{"compound": "GeMn₂Se₄ olivine", "method": "r²SCAN+rVV10", "maximum local moment m_max [μ_B]": 4.38, "J_s [T]": 0.00, "energy gain of the FM state over the most stable alternative spin configuration [meV per magnetic atom]": -64}
{"compound": "BrNe₆₃", "space_group": "Fm-3m", "method": "rev-vdW-DF2", "remark": "the magnetic order is undecided", "maximum local moment m_max [μ_B]": 0.88, "J_s [T]": 0.01, "magnitude of the spin polarisation P at the Fermi energy [%]": 100}
{"compound": "AlNi₄", "space_group": "P4/mmm", "method": "r²SCAN+rVV10", "cell volume per atom [Å3/atom]": 10.8}
{"compound": "Dy₃NSe₃", "space_group": "Pnma", "method": "r²SCAN+D4", "cell volume per atom [Å3/atom]": 22.8}
{"compound": "TiS", "space_group": "P-6m2", "system": "(10-11) surface", "method": "the study of adsorption in HSE06 (starting from r²SCAN's structures)", "E_ads of OH (HSE06) [eV]": -2.57, "hybrid-DFT (HSE06) adsorption energy for *Cl [eV]": -2.97, "HSE06 adsorption energy difference E_ads(Cl) − E_ads(OH) [eV]": -0.394}
{"compound": "InScSe₃", "space_group": "Cmc2₁", "method": "r²SCAN+rVV10", "exfoliation energy normalised by in-plane area [meV Å⁻²]": 16.9, "exfoliation energy per unit area without the van der Waals term [meV Å⁻²]": 3.65}
{"compound": "S₂ScTl", "space_group": "P6₃/mmc", "method": "HSE", "calculated smallest direct band-gap energy E_g,dir [eV]": 2.69}
{"compound": "NaPt3B", "space_group": "P6/mmm", "system": "(10-12) surface", "method": "r²SCAN", "surface formation energy [J m-2]": 1.56}
{"compound": "SrBeSbH", "space_group": "P3m1", "system": "(11-20) surface", "method": "r²SCAN+rVV10", "surface formation energy [J m-2]": 0.91}
{"compound": "YHf7O16", "space_group": "Fm-3m", "method": "r²SCAN0", "calculated band gap [eV]": 0.00}
{"compound": "2H-vanadium ditelluride", "space_group": "P6₃/mmc", "method": "r²SCAN+rVV10", "ΔE_f [eV/atom]": -0.41}
{"compound": "NiZrTe2", "space_group": "Cmce", "system": "(010) surface, no spin", "method": "r²SCAN+rVV10", "surface formation energy [J m-2]": 0.18}